First-principles data

formula; symmetry; case; method; remark; activation energy of diffusion at a fixed vacancy concentration [eV]
Mo2N; I41/amd; Ru migration by the vacancy mechanism, on Mo's site, paired with a vacancy of Mo; PBEsol on r²SCAN geometries; "the same calculation in r2SCAN missed its lab check; the host's order may not be its lowest; the perfect host can distort, which makes this less sure; may not be converged with the cell's size; a lower path may be missing"; 2.23